Calculated properties

Calculations on Sr2CaWN4 [Pmn2_1, orthorhombic] with HSE06 hybrid DFT yield a lattice constant a of 7.650 Å, a lattice constant b of 6.823 Å and a lattice constant c of 5.674 Å.
With r2SCAN meta-GGA, we obtain for Hf4ZnGaN2 [P-6m2, hexagonal] a lattice constant a of 3.215 Å and a lattice constant c of 13.79 Å.
Calculations on Pb7S5Se2 [I4/mmm, tetragonal] with r2SCAN meta-GGA yield a lattice constant a of 4.269 Å and a lattice constant c of 42.21 Å.
Calculations on Au at the Cu position (AuCu) in MgLaCu2Si2 [C2/m, monoclinic] (1 of 8 replaced) with r2SCAN meta-GGA yield a lattice constant a of 7.220 Å, a lattice constant b of 4.168 Å, a lattice constant c of 7.195 Å, a mean distance from the doped site to its 7 nearest neighbours of 2.672 Å and a change in volume per atom of 1.597 %.
With r2SCAN meta-GGA, we obtain for Sb substituting for Sn in a sheet of SnGeSe4 (1 in 4) a lattice constant a of 6.418 Å, a lattice constant b of 7.489 Å, a height between the outermost atoms of 3.136 Å, a mean distance from the doped site to its 6 nearest neighbours of 2.719 Å and a change in area per atom of 0.063 %.
Calculations on C at the N position (CN) in RhCo3N [Pm-3m, cubic] (1 of 8 replaced) with r2SCAN meta-GGA yield a lattice constant a of 3.766 Å, a mean distance from the doped site to its 6 nearest neighbours of 1.877 Å and a change in volume per atom of 0.307 %.
Calculations on Cs2NH5 [Cm] with DFT (PBEsol) yield a lattice constant a of 10.25 Å, a lattice constant b of 4.376 Å, a lattice constant c of 7.022 Å, a density of 3.032 g/cm³, a mean distance to the nearest neighbour of 1.742 Å and a β of the conventional cell of 97.89 °.
Calculations on La2Co2Si [R-3m, rhombohedral] with r2SCAN meta-GGA yield a lattice constant a of 3.925 Å and a lattice constant c of 26.17 Å.
With r2SCAN meta-GGA, we obtain for ZrIrFe [Imma, orthorhombic] a lattice constant a of 4.914 Å, a lattice constant b of 5.421 Å, a lattice constant c of 7.166 Å, a density of 11.80 g/cm³, a mean distance to the nearest neighbour of 2.649 Å and a mean distance from Fe to its 6 nearest neighbours of 2.526 Å.
Calculations on B substituting for N (site 5 of 5) in Hf6Zr2CN7 [Pmmm] (1 in 14) with r2SCAN meta-GGA yield a lattice constant a of 4.571 Å, a lattice constant b of 4.575 Å, a lattice constant c of 9.160 Å, a mean distance from the doped site to its 6 nearest neighbours of 2.270 Å and a change in volume per atom of 1.250 %.
Calculations on a (001) thin film of NiPt (≈8-Å-thick layer) with DFT (PBEsol) yield a lattice constant a of 3.687 Å, a lattice constant b of 3.687 Å, a mean distance to the nearest neighbour of 2.570 Å and a height between the outermost atoms of 5.660 Å.
With r2SCAN meta-GGA, we obtain for Se substituting for S (site 3 of 3) in MgLa3AlS7 [P63] (1 in 14) a lattice constant a of 10.26 Å, a lattice constant c of 6.181 Å, a mean distance from the doped site to its nearest neighbour of 2.384 Å and a change in volume per atom of 0.972 %.
With r2SCAN meta-GGA, we obtain for Ba2Sr2Ca3 [R-3m, rhombohedral] a lattice constant a of 6.682 Å and a lattice constant c of 28.47 Å.
Calculations on In substituting for Ge in Fe3Ge [Pm-3m] (1 in 8) with DFT (PBEsol) yield a lattice constant a of 3.605 Å, a mean distance from the doped site to its 12 nearest neighbours of 2.604 Å and a change in volume per atom of 1.879 %.
Calculations on Ti8Al [I4/mmm, tetragonal] with r2SCAN meta-GGA yield a lattice constant a of 8.768 Å, a lattice constant c of 3.991 Å, a density of 4.437 g/cm³, a mean distance to the nearest neighbour of 2.870 Å and a shortest distance between two atoms of 2.869 Å.
Calculations on Ta2Mo2C3 [C2/m, monoclinic] with r2SCAN meta-GGA yield a lattice constant a of 10.28 Å, a lattice constant b of 3.095 Å, a lattice constant c of 5.356 Å, a density of 11.74 g/cm³, a mean distance to the nearest neighbour of 2.132 Å and a β of the conventional cell of 101.7 °.
Calculations on La4Y2O9 [Cm, monoclinic] with HSE06 hybrid DFT yield a lattice constant a of 19.87 Å, a lattice constant b of 3.851 Å and a lattice constant c of 6.042 Å.
With r2SCAN meta-GGA, we obtain for Zn at the Pd position (ZnPd) in Ta3Pd [Pm-3n, cubic] (1 of 8 replaced) a lattice constant a of 5.161 Å, a mean distance from the doped site to its 12 nearest neighbours of 2.851 Å and a change in volume per atom of -0.211 %.
Calculations on Nb at the Zr position (NbZr) (11-fold site) in Zr6AuBi2 [P31m, trigonal] (1 of 18 replaced) with r2SCAN meta-GGA yield a lattice constant a of 7.888 Å, a lattice constant c of 3.826 Å, a mean distance from the doped site to its 11 nearest neighbours of 3.220 Å and a change in volume per atom of -0.848 %.
With rev-vdW-DF2, we obtain for Ga substituting for Hg (4-fold site) in HgS [Pmn21] (1 in 12) (remark: doubtful: a label or description may not fit the structure that was computed) a lattice constant a of 11.43 Å, a lattice constant b of 3.963 Å and a lattice constant c of 6.221 Å.
Calculations on As at the Si position (AsSi) (site 2 of 3) in MoNi2Si3 [R3m, rhombohedral] (1 of 12 replaced) with r2SCAN meta-GGA yield a lattice constant a of 3.747 Å, a lattice constant c of 20.41 Å, a mean distance from the doped site to its 4 nearest neighbours of 2.286 Å and a change in volume per atom of 1.272 %.
Calculations on Ag at the Cu position (AgCu) in Ba2CuO4 [I4/mmm, tetragonal] (1 of 5 replaced) with r2SCAN meta-GGA yield a lattice constant a of 4.038 Å, a lattice constant c of 12.96 Å, a mean distance from the doped site to its 6 nearest neighbours of 2.075 Å and a change in volume per atom of 1.754 %.
Calculations on InGa5Sb6 [P2, monoclinic] with r2SCAN meta-GGA yield a lattice constant a of 6.209 Å, a lattice constant b of 6.213 Å and a lattice constant c of 9.782 Å.
Calculations on Li at the Si position (LiSi) in TaSi2 [P3_212, trigonal] (1 of 18 replaced) with r2SCAN meta-GGA yield a lattice constant a of 4.778 Å, a lattice constant c of 6.587 Å, a mean distance from the doped site to its 14 nearest neighbours of 2.834 Å and a change in volume per atom of 0.420 %.
With r2SCAN meta-GGA, we obtain for ordered Sn0.25Ge0.375Si0.375 [Amm2, orthorhombic] a lattice constant a of 4.111 Å, a lattice constant b of 8.197 Å and a lattice constant c of 11.66 Å.
With HSE06 hybrid DFT, we obtain for scheelite-type ScVO4 a lattice constant a of 4.837 Å, a lattice constant c of 10.65 Å, a density of 4.264 g/cm³, a mean distance to the nearest neighbour of 1.792 Å and a shortest distance between two atoms of 1.713 Å. When ScVO4 (I41/amd) is measured, the density is 3600 kg/m³.
With r2SCAN meta-GGA, we obtain for W at the Ti position (WTi) (site 2 of 3) in Ti3TaGa2N2 [P3m1, trigonal] (1 of 12 replaced) a lattice constant a of 2.993 Å, a lattice constant c of 13.46 Å, a mean distance from the doped site to its 3 nearest neighbours of 2.136 Å and a change in volume per atom of -0.283 %.
With r2SCAN meta-GGA, we obtain for MgScCu2Ga2 [P-3m1, trigonal] a lattice constant a of 4.257 Å and a lattice constant c of 6.113 Å.
Calculations on As at the S position (AsS) in In2GeSTe2 [I4mm, tetragonal] (1 of 5 replaced) with DFT (PBEsol) yield a lattice constant a of 4.181 Å, a lattice constant c of 17.74 Å, a mean distance from the doped site to its 6 nearest neighbours of 2.842 Å and a change in volume per atom of 0.399 %.
Calculations on Bi at the S position (BiS) (site 6 of 6) in TiSnS3Se [P3m1, trigonal] (16.7% Bi substitution) with r2SCAN+D3(BJ) yield a lattice constant a of 3.592 Å, a lattice constant c of 24.71 Å, a mean distance from the doped site to its 3 nearest neighbours of 3.045 Å and a change in volume per atom of 4.340 %.
Calculations on ordered Zr3In0.5Al0.5 [P4/mmm, tetragonal] with r2SCAN meta-GGA yield a lattice constant a of 4.421 Å and a lattice constant c of 8.844 Å.
With r2SCAN meta-GGA, we obtain for Cl at the B position (ClB) (site 2 of 4) in β-B3Si (1 of 48 replaced) a lattice constant a of 8.393 Å, a lattice constant b of 12.65 Å, a lattice constant c of 6.241 Å, a mean distance from the doped site to its 6 nearest neighbours of 2.463 Å and a change in volume per atom of 1.671 %.